formula  symmetry  system  theory  remark  result
bixbyite In2O3  Ia-3  Si on In's site next to a vacancy of In, charge -2, C1 symmetry, local vibrational mode: the highest of 4, mainly a stretch of O-Si  PBEsol at r2SCAN's lattice  its lab check passed, but had no case like this  harmonic wavenumber ν̃ 887 cm⁻¹
wurtzite ZnO  P63mc  Ag on Zn's site next to S on O's site, charge 0, nearly C3v symmetry, local vibrational mode: the 3rd highest of 3, in a phonon gap  PBEsol at r2SCAN's lattice  its lab check passed, but had no case like this  harmonic wavenumber ν̃ 337 cm⁻¹
adsorbate-free AlN(101̄0)  -  band of the symmetric Si-C stretch of CH3 bonded to Si (mixed with the antisymmetric Al-N stretch of N bonded to three Al and Si; the lower in wavenumber of 2 such; one mode per cell) at the reacting site after the step SiMe3(NMe2) → SiMe3* + NMe2*, computational cell 0.9 nm² in area  r2SCAN+rVV10  the product may have lower forms  band position (harmonic approximation) 647 cm⁻¹; harmonic wavenumber after deuteration (H → D) 598 cm⁻¹
a-InGaZnO₄ surface at a coverage of 6.9 OH/nm²  -  band of the Hf-Cl stretch of Cl bonded to Hf (the lower in wavenumber of 2 such; one mode per cell) at the reacting site before the step O-H* + O-HfCl3* → (O)2HfCl2* + HCl (earlier: HfCl4 binds at O-H and loses Cl as HCl), computational cell 1.2 nm² in area  rev-vdW-DF2  such values missed their lab check in r2SCAN+rVV10; one small patch, and a learned potential made the glass; less sure, as it couples to atoms that were held  band position (harmonic approximation) 309 cm⁻¹
hydroxylated (0001) surface of α-Al₂O₃ at a bridging OH coverage of 15.3 nm⁻²  -  band of the antisymmetric C-H stretch of CH2 bonded to C and Zn (mixed with the antisymmetric C-H stretch of CH3 bonded to C; one mode per cell) at the reacting site after the step O-SiMe3* + ZnEt2 → O-ZnEt* + SiMe3Et (earlier: SiMe3(NMe2) binds at O-H and loses NMe2 as HNMe2), computational cell 1.4 nm² in area  DFT-PBEsol  such values missed their lab check in r2SCAN+rVV10; another conformer than in r2SCAN+rVV10; the product may have lower forms  band position (harmonic approximation) 3001 cm⁻¹
α-cristobalite SiO2(101) with 4.9 single silanols per nm²  -  band of the O-H stretch of weakly hydrogen-bonded OH bonded to Si (the higher in wavenumber of 2 such; one mode per cell) at the reacting site after the step O-Ru(C5H5)* + H2O + H2O → O-Ru(OH)* + CpH + H2O (earlier: RuCp2 binds at O-H and loses Cp as CpH), 1.6 nm² cell  r2SCAN+rVV10  such values missed their lab check in r2SCAN+rVV10; the product may have lower forms  band position (harmonic approximation) 3757 cm⁻¹; harmonic wavenumber after deuteration (H → D) 2736 cm⁻¹
Si₀.₅Ge₀.₅(100) dimer row with OH on Si and H on Ge in every dimer, alternating side to side  -  band of the O-H stretch of hydrogen-bonded OH bonded to Si (2 modes per cell) at the reacting site after the step O-H* + MoO2Cl2 → O-MoO2Cl* + HCl, computational cell 1.2 nm² in area  rev-vdW-DF2  one random arrangement of the alloy; the product may have lower forms  mean harmonic wavenumber weighted by IR intensity 3539 cm⁻¹
cubic zinc telluride  -  Cl–H defect pair (Cl_{Te}–Hᵢ), charge 0, C2v symmetry, local vibrational mode: the 2nd highest of 4, a bend or wag of H across its bonds to Zn and Zn  PBEsol at r2SCAN's lattice  -  harmonic frequency calculated in the 64-atom host supercell with one k-point 678 cm⁻¹
zinc-blende gallium monophosphide  -  Mg–Si defect pair (Mg_{Ga}–Si_{Ga}), charge 0, Cs symmetry, local vibrational mode: the 3rd highest of 4 found about its light atoms  RPBE at r2SCAN's lattice  -  harmonic frequency calculated in the 64-atom host supercell with one k-point 453 cm⁻¹
Si(001)-(2×1) surface terminated with hydrogen except at the reaction site  -  band of the antisymmetric Ge-H stretch of GeH3 bonded to Sn (2 modes per cell) at the reacting site after the step Ge2H6(g) → GeH3* + GeH3* (at the two atoms of one dimer (bare Si and bare Sn)), computational cell 2.4 nm² in area  r2SCAN+rVV10  the product may have lower forms  mean harmonic wavenumber weighted by IR intensity 2147 cm⁻¹; fundamental frequency in the Morse oscillator model 2070 cm⁻¹; harmonic wavenumber after deuteration (H → D) 1531 cm⁻¹
bare Ge(100), with buckled dimers (p(2×2))  -  band of the Hf-N stretch of N bonded to two C, Ge and Hf (mixed with the skeletal bend at N bonded to two C, Ge and Hf; skeletal bend at Ge bonded to three Ge and N; one mode per cell) at the reacting site after the step Hf(NMe2)4 → Hf(NMe2)3* + NMe2*, 1.3 nm² cell  DFT-PBEsol  another conformer than in r2SCAN+rVV10; the product may have lower forms  band position (harmonic approximation) 466 cm⁻¹
bare molybdenum (110) substrate  -  band of the antisymmetric Mo-B stretch of B bonded to four Mo (mixed with the antisymmetric stretch of H bonded to B and Mo; one mode per cell) at the reacting site after the step BH3 → BH2* + H*, computational cell 1.1 nm² in area  rev-vdW-DF2  such values missed their lab check in r2SCAN+rVV10; the product may have lower forms  band position (harmonic approximation) 391 cm⁻¹
bare ruthenium (0001) substrate  -  band of the antisymmetric C-H stretch of CH3 bonded to N (the 3rd highest in wavenumber of 3 such; one mode per cell) at the reacting site after the step Ta(NMe2)5 → Ta(NMe2)4* + NMe2*, computational cell 1.0 nm² in area  rev-vdW-DF2  such values missed their lab check in r2SCAN+rVV10; the product may have lower forms  band position (harmonic approximation) 2839 cm⁻¹
β-Si₃N₄(0001) covered with NH₂ (6.0 nm⁻²) and NH (6.0 nm⁻²)  -  loss peak (mostly the scissor of NH2 bonded to Si) in the infrared difference spectrum (after less before, reacting groups only, field normal to the surface, 20 cm-1 line width) of the step N-H* + SiMe3Cl → N-SiMe3* + HCl, computational cell 1.5 nm² in area  r2SCAN+rVV10  such values missed their lab check in r2SCAN+rVV10; the product may have lower forms  band position (harmonic approximation) 1530 cm⁻¹
hexagonal La2O3  P-3m1  interstitial H next to interstitial H, charge 0, C2h symmetry, local vibrational mode: the highest of 4, mainly a stretch of H-H  HSE06 at r2SCAN's lattice  -  harmonic wavenumber ν̃ 4258 cm⁻¹
wurtzite gallium mononitride  -  Li–Mn defect pair (Li_{Ga}–Mn_{Ga}), charge -1, Cs symmetry, local vibrational mode: the highest of 7, mostly of atoms other than the defect's Li  HSE06 at r2SCAN's lattice  may lie within the host's longitudinal optical band  harmonic wavenumber ν̃ 769 cm⁻¹